Calculated properties

Crystal, Case, Functional, Remark, Result
Zn2SnO4 (P4122) with 12.5% of the Zn sites occupied by Hf (3.1×10²¹ cm⁻³), "neutral impurity under periodic boundary conditions, site surrounded by 6 O, site-symmetry group 1, cell held at the undoped r2SCAN lattice, without spin-orbit coupling", DFT (r2SCAN), "not checked against measurements; another form is close in energy, and other methods may prefer it", computed mean energy of the lowest impurity band in the gap (above the valence band edge) 0.15 eV; computed bottom of the lowest impurity band in the gap (above the valence band edge) 0.02 eV; computed top of the lowest impurity band in the gap (above the valence band edge) 0.26 eV; filling of the lowest impurity band in the gap 100 %; share on Hf of the lowest impurity band in the gap 1 %; share on Hf's neighbors of the lowest impurity band in the gap 9 %
cubic In2O3 (space group Ia-3) in which Se replaces 2.08% of the O atoms (9.5×10²⁰ cm⁻³), "neutral dopants on a regular lattice, r2SCAN cell of the dopant-free crystal, SOC off", DFT (r2SCAN), not checked against measurements, computed mean energy of the lowest impurity band in the gap (above the valence band edge) 0.35 eV; computed bottom of the lowest impurity band in the gap (above the valence band edge) 0.20 eV; computed top of the lowest impurity band in the gap (above the valence band edge) 0.50 eV; filling of the lowest impurity band in the gap 100 %; share on Se of the lowest impurity band in the gap 25 %; share on Se's neighbors of the lowest impurity band in the gap 9 %
GaN (P63mc) with Bi on 6.25% of the N sites (2.7×10²¹ cm⁻³), "periodic array of neutral dopants, at the undoped r2SCAN lattice, no spin-orbit coupling", HSE06 on r²SCAN geometries, not checked against measurements, computed mean energy of the lowest impurity band in the gap (above the valence band edge) 0.72 eV; computed bottom of the lowest impurity band in the gap (above the valence band edge) 0.57 eV; computed top of the lowest impurity band in the gap (above the valence band edge) 1.01 eV; filling of the lowest impurity band in the gap 100 %; share on Bi of the lowest impurity band in the gap 36 %; share on Bi's neighbors of the lowest impurity band in the gap 29 %